DFT (r2SCAN) predicts that monoclinic La3Al4Si2 (space group No. 12) has a hyperbolic bandwidth of 0.00 eV and an interband ε2 averaged over 800–2500 nm of 25.
r2SCAN+SOC predicts that PbAl2Sb2O7 (space group R32) has a valence-band spin-splitting energy of 0.00 meV, a spin-splitting coefficient αVB of 0.07 eV Å and an energy separation of the spin-split conduction bands of 36 meV.